We ran DFT-PBEsol on an atomically thin sheet of molybdenum ditelluride and found that its cell length a is 3.359 angstrom, its b-axis lattice constant is 6.318 angstrom, its average nearest-neighbour interatomic distance is 2.710 angstrom, its thickness t measured between outermost atomic centres is 4.101 angstrom, its smallest first-neighbour distance of molybdenum is 2.673 angstrom and its longest Mo–X distance (X = first-shell neighbor) is 2.864 angstrom. When orthorhombic MoAg (Cmmm, orthorhombic) (+1.6% isotropic strain within the (001) plane) is calculated with DFT-PBEsol, the cell length a is 3.780 angstrom, the b-axis lattice constant is 3.804 angstrom, the cell length c is 4.428 angstrom, the mass density is 10.63 g/cm3, the average nearest-neighbour interatomic distance is 2.681 angstrom and the smallest first-neighbour distance of silver is 2.681 angstrom.